Calculated properties

At the HSE06 at r2SCAN's lattice level, a pair made of antisite Si on the C sublattice and interstitial O in 4H-silicon carbide in P63mc, no. 186 (polytype 4H, defect charge +2, local symmetry C1) shows a mean distance from O to 3 Si neighbours (for the defect's O) of 1.724 Å and a bond length Si-O (the 2nd shortest at the defect) of 1.721 Å.